gaseous SiH3SiH⁻, doublet, anion of: silylsilylene by ωB97X-D3(BJ) => Hirshfeld charge of the central Si atom -0.47 e, Hirshfeld charge on the terminal H atom bonded to the central Si -0.15 e, net Hirshfeld charge of the SiH3 fragment -0.38 e, Hirshfeld spin population on the central Si atom 0.80, Hirshfeld spin population on the terminal H atom bonded to the central Si 0.03, Hirshfeld spin population on the SiH₃ ligand 0.17